Computed values

HSE06 + spin-orbit coupling predicts that the interface of In₀.₀₆₂₅Ga₀.₉₃₇₅As₀.₆₈₇₅P₀.₃₁₂₅ with In₀.₅Ga₀.₅As₀.₁₂₅P₀.₈₇₅, coherently strained to (001)-oriented GaAs has a CBM of In₀.₅Ga₀.₅As₀.₁₂₅P₀.₈₇₅ relative to In₀.₀₆₂₅Ga₀.₉₃₇₅As₀.₆₈₇₅P₀.₃₁₂₅ of 0.0363 eV, a VBM of In₀.₀₆₂₅Ga₀.₉₃₇₅As₀.₆₈₇₅P₀.₃₁₂₅ relative to In₀.₅Ga₀.₅As₀.₁₂₅P₀.₈₇₅ of 0.272 eV, a calculated energy gap of In₀.₀₆₂₅Ga₀.₉₃₇₅As₀.₆₈₇₅P₀.₃₁₂₅ of 1.47 eV and a calculated energy gap of In₀.₅Ga₀.₅As₀.₁₂₅P₀.₈₇₅ of 1.78 eV.